Calculated properties

- CsMoP2O7 in P2_1/c: r2SCAN+U and HSE06 electronic permittivity 2.81, ionic permittivity 3.16, refractive index 1.68, birefringence 0.020, reflectance below the gap 0.064, electronic polarisability 15.0 Å³ per formula unit
- Sr7H12Cl2 in P-6: DFT-HSE06 electronic permittivity 3.60, refractive index 1.90, birefringence 0.019, reflectance below the gap 0.096, electronic polarisability 37.4 Å³ per formula unit
- SrCaZnF6 in P-31c: DFT-HSE06 electronic permittivity 2.03, refractive index 1.42, birefringence 0.023, reflectance below the gap 0.031, electronic polarisability 8.47 Å³ per formula unit
- Bi3SbSe3 in P21/m: r2SCAN and r2SCAN+rVV10 (remark: has imaginary modes) electronic permittivity 39.0, refractive index 6.24, birefringence 1.275, reflectance below the gap 0.524, electronic polarisability 49.5 Å³ per formula unit, highest polar longitudinal frequency 176 cm-1
- VOBr in Pmmn: DFT-HSE06 electronic permittivity 4.32, refractive index 2.08, birefringence 0.246, reflectance below the gap 0.123, electronic polarisability 6.78 Å³ per formula unit
- LiScSiO4 in Pnma: DFT-r2SCAN electronic permittivity 3.23, ionic permittivity 7.85, refractive index 1.80, birefringence 0.051, reflectance below the gap 0.081, electronic polarisability 7.61 Å³ per formula unit
- C10H16CoO10 in P-1: DFT-HSE06 electronic permittivity 2.62, refractive index 1.62, birefringence 0.256, reflectance below the gap 0.056, electronic polarisability 26.1 Å³ per formula unit
- In4GeS4 in Pa-3: DFT-r2SCAN electronic permittivity 7.39, ionic permittivity 4.26, refractive index 2.72, birefringence 0.000, reflectance below the gap 0.214, electronic polarisability 37.8 Å³ per formula unit